DFT results

r²SCAN gives Ba3Zn4In2 (C2/m) a shortest Zn–Zn distance of 2.73 Å, a shortest Zn–In bond length of 2.75 Å and a shortest Ba–Zn bond length of 3.31 Å.